Simulation summary

According to rVV10, carbon disulfide (space group P4_2/mnm) has a m_e* of 1.03 m_0.